Simulation summary

r²SCAN+rVV10 gives Sr4Bi3 [I-43d] (remark: metallic, and in good metals electrons carry most of the heat) an electronic thermal conductivity by Wiedemann Franz at 300 K (r2SCAN) of 4.2 W/(m K), a bulk over shear modulus of 2.01, a longitudinal sound speed of 2.96 km/s, a transverse sound speed of 1.62 km/s, a mean sound speed of 1.80 km/s, a Debye temperature of 161 K and a minimum lattice thermal conductivity of 0.31 W/(m K).
r²SCAN predicts that HfIrZn2 [Pmmn] has a formation energy of -0.6 eV per atom.
r²SCAN with spin–orbit coupling gives Ac2P3N7 [C2/c] a valence spin splitting of 0.00 meV, a valence spin splitting coefficient α of 0.00 eV Å, a conduction spin splitting of 0.00 meV and a conduction spin splitting coefficient α of 0.00 eV Å.
r²SCAN+rVV10 gives EuHfSb2 [R-3m] a formation energy of -1.0 eV per atom.
r²SCAN predicts that FeCu5Au6 [Immm] has a volume of 15 Å³ per atom.
r²SCAN gives BaMg9Ga2 [I41/amd] a nearest neighbours (Mg–Ga) of 2.89 Å and a nearest neighbours (Ba–Mg) of 3.75 Å.
r²SCAN gives YNiCu2Ga [Imm2] a permittivity at 633 nm (ε1) of -9.8 and a permittivity at 633 nm (ε2) of 15.
r²SCAN+rVV10 gives C14H6CoKN2O8 [I41/a] an energy above hull of 175 meV/atom, a cohesive energy of 5.60 eV/atom and a density of 2.15 g/cm³.
r²SCAN gives TaVSi [Pnma] a nearest neighbours (V–Si) of 2.43 Å and a nearest neighbours (Ta–Si) of 2.60 Å.
r²SCAN gives Sr2Rh4InGe3 [P-4m2] an electrons per atom (filled shells, Rh 4d) of 8.5, a band centre from the Fermi level (filled shells, Rh 4d) of -2.60 eV, an electrons per atom (filled shells, In 5s) of 1.2, a band centre from the Fermi level (filled shells, In 5s) of -6.00 eV, an electrons per atom (filled shells, In 5p) of 2.0 and a band centre from the Fermi level (filled shells, In 5p) of -3.43 eV.
r²SCAN gives SrScIrO6 [P312] an absorption of a small sphere in water (400 to 700 nm) of 25 μm²/μm³ and an absorption of a small sphere in water (700 to 1350 nm) of 1.8 μm²/μm³.
r²SCAN with spin–orbit coupling gives Mg3VN3 [Cmcm] a valence spin splitting of 0.00 meV, a valence spin splitting coefficient α of 0.00 eV Å, a conduction spin splitting of 0.00 meV and a conduction spin splitting coefficient α of 0.00 eV Å.